[hybrid DFT (HSE06)] N_O in low-density a-InGaZnO4 (4.75 g/cm³), O site with Zn–O = 2.06 Å and In–O = 2.07, 2.09 Å before defect formation (remark: a learned potential made the glass; not checked against measurements, and a related check on crystals missed; one site in one model): O vacancy filling energy relative to ½N2 (q = 0 empty, q = -1 filled, EF at the CBM, negative if exothermic) = 1.27 eV, O vacancy filling energy relative to ½N2 (q = +2 empty, q = -1 filled, EF at the CBM, negative if exothermic) = 0.02 eV